## MoSi2 [No. 139], brittle cleavage along a (001) sheet of Sc solutes occupying Mo lattice sites, C11b structure, Sc sheet of 2.44 nm⁻² or 1 per 4 primitive surface cells, uncharged cell, fracture plane between atomic layers spaced 1.33 Å, Si outermost on each face
RPBE on rescaled r2SCAN geometries results
remark: not checked against measurements
change in the rigid work of separation per Sc atom (from the pure crystal's): -1.04 eV
peak traction (in rigid separation, estimated at r2SCAN's peak opening): 29.7 GPa
relative change in the peak traction (from the pure crystal's, estimated at r2SCAN's peak opening): -7.9 %